1. GdB3O6 (gadolinium metaborate) in #146: the free ion's multiplets μ_eff (free f ion, 300 K) 7.9 μ_B
2. SmOI in P4/nmm: the free ion's multiplets μ_eff (free f ion, 300 K) 1.6 μ_B